Calculated properties

compound  space group  case  method  mean lattice thermal conductivity with one isotope of each element at 50 K by the Boltzmann equation in HSE06 [W/(m K)]  share of the heat-carrying phonons' scattering that is by four-phonon collisions at 50 K by the Boltzmann equation in HSE06 [%]  free path beyond which half of the heat is carried at 50 K by the Boltzmann equation in HSE06 [nm]
monoclinic ThB4O8  C2/c  temperature: 50  HSE06  144.47  1.2  3291.6